Simulation summary

crystal, functional, remark, activation energy (Ea) relative to the adsorbed reactant state [eV]
the reaction CCCHCC* → CHCC* + C2* on Al-terminated θ-CuAl2(001), rev-vdW-DF2, this method missed its lab check, 0.74